Computed values

When a substitutional Br impurity at the Se site (BrSe) in GaInCdSe2Te2 (space group C2) (1-in-10 replacement) is calculated with DFT-HSE06, the theoretical width of the largest electronic gap close to E_F is 1.597 eV and the theoretical E_gap (HOMO-LUMO) is 0.000 eV.
When the (100) facet of TaFePb2O6 (space group I4/m) (8.4 Å thick) is calculated with PET-OMat-S (machine-learned potential) (remark: not the ground state), the surface formation energy is 0.88 J/m².
When the (010) facet of AlIrLa (space group Pnma) (4.2 Å thick) is calculated with DFT-HSE06 (remark: doubtful: it includes the strain energy of another functional's geometry), the surface formation energy is 0.95 J/m².
When the (11-20) facet of ZrSc2N2 (space group R-3m) (11.2 Å thick) is calculated with DFT-r2SCAN, the surface formation energy is 2.17 J/m².
We ran DFT-r2SCAN on a neutral missing Pt atom (VPt) in Pt4CaP2 (space group P4_2/mnm) (supercell size: 28 atoms) and found that its DOS near E_F (about ±0.4 eV) is 0.431 states/eV per atom.
We ran DFT-r2SCAN on a neutral La vacancy in La2ZrRh4Sb3 (space group P-4m2) (30-atom cell) and found that its DOS near E_F (about ±0.4 eV) is 0.684 states/eV per atom.
When the (0001) facet of Ga2Au2Sb (space group P6_3/mmc) (12.8 Å thick) is calculated with DFT-PBEsol, the surface formation energy is 0.72 J/m².
When the (010) facet of ZnSrO2 (space group Pnma) (6.6 Å thick) is calculated with DFT-HSE06, the VBM depth below vacuum is 5.84 eV.
When the (100) facet of Ag4Pd5 (space group I4/mmm) (4.2 Å thick) is calculated with DFT-PBEsol, the surface formation energy is 1.74 J/m².
When I substituting for Te (site 2 of 5) in Pt4S3Te5 (space group P3m1) (1 in 20) is calculated with HSE06+D3(BJ) (remark: doubtful: it relaxed to a cell whose proportions differ from the given one's by over 8%), the DOS near E_F (about ±0.4 eV) is 0.244 states/eV per atom.
When a substitutional Ga impurity at the Mo site (GaMo) in MoTaSi2C4 (space group P3m1) (1-in-4 replacement) is calculated with r2SCAN+SOC, the energy of substitution is 0.37 eV.
When CoPtNi3Al5 (space group P4mm) is calculated with r2SCAN+rVV10, the DOS near E_F (about ±0.4 eV) is 0.437 states/eV per atom.
When SnAuCu (space group F-43m) is calculated with DFT-HSE06, the theoretical band gap is 0.00 eV.
We ran DFT-HSE06 on the (001) facet of HgTlCl3 (space group Pnma) (13.9 Å thick) and found that its E_vac − E_CBM is 3.12 eV.
When Ga9Ag3Sr (space group P-1) is calculated with DFT (LDA), the DOS near E_F (about ±0.4 eV) is 0.344 states/eV per atom.
We ran DFT-HSE06 on MoTiGe2Si2 (space group F222) and found that its V/N is 14.4 A^3/atom.
We ran HISS on the (100) facet of SnCs2BrI3 (space group Immm) (8.6 Å thick) and found that its E_vac − E_CBM is 3.06 eV.
We ran DFT-r2SCAN on a neutral Te vacancy (site 1 of 8) in HfPtPd2Te8 (space group P3m1) (36-atom cell, from the pure elements) and found that its E_form is 0.99 eV.
When a substitutional Hg impurity at the Zn site (HgZn) in ZnCs3H5 (space group I4/mcm) (1-in-4 replacement) is calculated with DFT (LDA) (remark: doubtful: it includes the strain energy of another functional's geometry), the energy of substitution is 0.59 eV.
We ran DFT-r2SCAN on a substitutional Si impurity at the Sb site (Si_Sb) in A15 V3Sb (1-in-8 replacement) and found that its unit-cell parameter a is 4.880 angstrom, its average distance from the dopant site to its 12 nearest neighbors is 2.637 angstrom and its change in average atomic volume is -1.514 %.
We ran DFT-PBEsol on Hg substituting for In (site 1 of 4) in In4Al3PAs6 (space group R3m) (1 in 12) (remark: doubtful: it relaxed to a cell whose proportions differ from the given one's by over 8%) and found that its energy of substitution is 1.10 eV.
We ran DFT-HSE06 on the (010) facet of HgCu2GeS3Se (space group Cm) (7.8 Å thick) and found that its theoretical band gap is 2.06 eV.
When a neutral Sb antisite on the Al site (SbAl) (next to 1 As and 3 P) in Al4PAsSb2 (space group R3m) (supercell size: 32 atoms) is calculated with TPSS, the theoretical E_gap (HOMO-LUMO) is 0.000 eV.
When the (111) facet of GaMg3 (space group Pm-3m) (12.5 Å thick) is calculated with DFT-HSE06, the work function φ is 3.79 eV.
When a sheet of Zr3NbSe8 (space group R-3m) (2 layers) is calculated with r2SCAN+D3(BJ), the cleavage energy E_cl is 0.35 J/m².
When a substitutional Mg impurity at the Cd site (MgCd) in rock salt CdSe (1-in-27 replacement) is calculated with mBEEF, the theoretical E_gap (HOMO-LUMO) is 0.089 eV.
We ran SCAN on Au2SiO3 (space group Cc) (remark: doubtful: it includes the strain energy of another functional's geometry) and found that its E_form is -1.30 eV per atom.
When the (11-20) surface of InGa3P3As (space group R3m) (9.9 Å film) is calculated with HISS, the theoretical band gap is 1.74 eV.
When the (100) facet of CuRhTi6 (space group I4/mmm) (6.4 Å thick) is calculated with DFT-PBEsol, the DOS near E_F (about ±0.2 eV) is 1.542 states/eV per atom.
When the (001) facet of AgAu5Pd6 (space group P2/m) (6.9 Å thick) is calculated with DFT-PBEsol, the work function φ is 5.49 eV.
When a neutral N vacancy (site 1 of 4) in In5AlN4As2 (space group P3m1) (36-atom cell) is calculated with DFT-r2SCAN, the average displacement of first-nearest-neighbor atoms away from the defect site is -0.147 angstrom and the maximum host-atom displacement is 0.715 angstrom.
We ran DFT-r2SCAN on the (110) facet of Al5CoTaTi3 (space group P4mm) (4.0 Å thick) and found that its mean nearest-neighbor separation is 2.640 angstrom, its z_max − z_min of the slab's atomic positions is 2.177 angstrom and its shortest interatomic distance is 2.415 angstrom.